Computed values

## LuSmTe2 [R-3m]
PET-OMat-S (machine-learned potential) results
remark: without LO-TO splitting
ω_max(Γ): 148 1/cm

## La2TaNbO8 [P2]
MACE-MPA-0+D3(BJ) (machine-learned potential) results
remark: without LO-TO splitting
ω_max(Γ): 755 1/cm

## CaSc2HfO6 [R32]
SevenNet-l3i5 (machine-learned potential) results
remark: without LO-TO splitting
ω_max(Γ): 687 1/cm

## CsCl-type ruthenium monosilicide
PBEsol results
remark: without LO-TO splitting
ω_max(Γ): 236 1/cm

## rock-salt SnP [Fm-3m]
PBE results
remark: without LO-TO splitting
ω_max(Γ): 118 1/cm

## ordered Hg0.5Cd0.5O [R3m]
PBEsol results
remark: without LO-TO splitting
ω_max(Γ): 446 1/cm

## δ′-LiAl3 [Pm-3m], +1.5% uniaxial strain along [111]
LDA results
remark: without LO-TO splitting
ω_max(Γ): 383 1/cm

## CSi3O8 [C2/m]
r2SCAN results
remark: without LO-TO splitting
ω_max(Γ): 1009 1/cm